fluorinated (1-102) surface of α-Al2O3, with 8.2 terminal and 8.2 bridging F per nm², recoil ejection of AlF from the surface, kick along the outward normal to the group AlF as a whole, which has 3 Al-O and 2 Al-F bonds to the surface and whose Al lies 1.57 Å below the highest atom, 1.22 nm² cell at 0 K, one trajectory after a recoil of 15.79 eV / r2SCAN molecular dynamics / height gain of the AlF after 6.67 fs 0.54 angstrom / height gain of the AlF after 13.58 fs 1.06 angstrom / height gain of the AlF after 21.04 fs 1.58 angstrom / height gain of the AlF after 28.03 fs 2.01 angstrom / height gain of the AlF after 37.32 fs 2.54 angstrom / height gain of the AlF after 47.78 fs 3.06 angstrom